Simulation summary

crystal, space group, method, result
Y5ZrZn4, P4/mmm, r²SCAN, shear modulus 33.0 GPa; Young's modulus 84.0 GPa; Poisson ratio 0.27; density 5.57 g/cm³; hydrostatic bulk modulus 62.0 GPa; universal anisotropy index 0.86
B2Ba2MgS6, C2/m, HSE06, calculated band gap 2.73 eV
CeFe2GeO6, C2/m, r²SCAN+U, "electrons per atom (filled shells, Ce 5d) 1.5; band centre from the valence band top (filled shells, Ce 5d) -4.30 eV; electrons per atom (filled shells, Ce 4f) 0.9; band centre from the valence band top (filled shells, Ce 4f) -2.38 eV; electrons per atom (filled shells, Fe 3d) 6.2; band centre from the valence band top (filled shells, Fe 3d) -3.33 eV"
SnW3(PO4)6, P1, r²SCAN+U, bulk modulus 57 GPa
K2CoPt2O6, C2/m, r²SCAN+U, volume 13.8 Å³ per atom
CaNb3S6, P6322, HSE06, calculated band gap 0.00 eV
Fe3H10NO14S2, C2, r²SCAN+U+rVV10, nearest neighbours (H–O) 0.98 Å; nearest neighbours (N–H) 1.02 Å; nearest neighbours (S–O) 1.47 Å; nearest neighbours (Fe–O) 1.97 Å
HfTi2P, Cmcm, r²SCAN, interband ε2 (3 eV) 16; interband ε2 (5 eV) 9.3
Cu6FeGeS8, F-43m, HSE06, calculated band gap 0.00 eV
Fe3Al2B2, P2/m, r²SCAN, mean Bader basin volume (Fe) 13.2 Å³; mean Bader basin volume (Al) 6.4 Å³; mean Bader basin volume (B) 8.3 Å³
CI5Sc3, P-1, r²SCAN+rVV10, volume 30.0 Å³ per atom
BiNi2Te3, R-3m, r²SCAN+rVV10, states at the Fermi level 0.46 per eV per atom
AsIn2Ni8, P4/mmm, r²SCAN, bulk modulus 174 GPa
InLa3Zn2, Cmmm, r²SCAN, resistivity times mean free path along worst axis 23.9 ×10⁻¹⁶ Ω m²
F11Mn6O, Cm, HSE06, calculated band gap 1.77 eV
SnY5Zn2, I4/mcm, r²SCAN, unscreened plasma energy of free electrons 1.75 eV; least unscreened plasma energy over polarisations 1.40 eV; lowest plasmon 13.04 eV; plasmonic quality −ε1/ε2 at 633 nm 0.38; sunlight absorbed by an opaque piece 45 %; daylight through a 10 nm film 44 %
CsP2AtO8, C2/m, r²SCAN, volume 17.2 Å³ per atom
LaNiCu2, P-1, r²SCAN, colour CIELAB (L*) 78; colour CIELAB (a*) 0.00; colour CIELAB (b*) 2; colour CIELAB (C*) 2
C7H4CdN4O3, P21/c, r²SCAN+rVV10, elastic constant (C11) 52.8 GPa; elastic constant (C12) 27.4 GPa; elastic constant (C13) 32.2 GPa; elastic constant (C22) 27.2 GPa; elastic constant (C23) 24.0 GPa; elastic constant (C33) 46.9 GPa
InK2RbSb2, Ibam, r²SCAN+rVV10, formation energy -0.55 eV per atom
Li4NbO4, I4/m, r²SCAN, "electrons per atom (filled shells, Nb 4d) 2.9; band centre from the Fermi level (filled shells, Nb 4d) -4.21 eV; electrons per atom (filled shells, O 2p) 5.1; band centre from the Fermi level (filled shells, O 2p) -3.54 eV"
CeCu3Rb2Te5, C2/m, HSE06, calculated band gap 0.00 eV
Al3Sc2Zn, Fmmm, r²SCAN, states at the Fermi level per eV per atom of its element (Sc 3d) 0.80; states at the Fermi level per eV per atom of its element (Zn 3d) 0.015; states at the Fermi level per eV per atom of its element (Al 3p) 0.21
TiFe6Si5, Immm, r²SCAN, volume 10.5 Å³ per atom
NaIrTl2H6, P-3m1, r²SCAN, "electrons per atom (filled shells, H 1s) 1.2; band centre from the valence band top (filled shells, H 1s) -2.98 eV"
BaNPd, P42/mmc, r²SCAN, field gradient Vzz (Ba) -12.7 ×10²¹ V/m²; field gradient's asymmetry (Ba) 0.00; quadrupole coupling size (Ba) 72.4 MHz; highest NQR line (Ba) 36.2 MHz; field gradient Vzz (N) -0.67 ×10²¹ V/m²; field gradient's asymmetry (N) 0.46
CoCrP2, Pmn21, r²SCAN, states at the Fermi level per eV per atom of its element (Cr 3d) 0.48; states at the Fermi level per eV per atom of its element (Co 3d) 0.60; states at the Fermi level per eV per atom of its element (P 3p) 0.11
PrMg2Cu9, P63/mmc, r²SCAN, interband ε2 (3 eV) 8.5; interband ε2 (5 eV) 6.1
Ag2BaCl8Sb, P-1, r²SCAN+rVV10, states at Fermi level with spin-orbit coupling 0.28 per eV per atom
Ca2O6WZr, P21/c, r²SCAN+U, elastic constant (C44) 78.7 GPa; elastic constant (C55) 57.1 GPa; elastic constant (C66) 106 GPa; elastic constant (C15) 3.9 GPa; elastic constant (C25) 3.7 GPa; elastic constant (C35) 7.0 GPa
Cu2Si, C2/m, r²SCAN, reflectance (450 nm) 61 %; reflectance (550 nm) 64 %; reflectance (633 nm) 63 %; reflectance (650 nm) 63 %
Cu5PPt6, C2/m, r²SCAN, mean interband ε2 from 800 to 2500 nm 33